Calculated properties

When ordered AlP₀.₁₂₅As₀.₆₂₅Sb₀.₂₅ in R3m is calculated with HSE06, the volume is 24.1 Å³ per atom.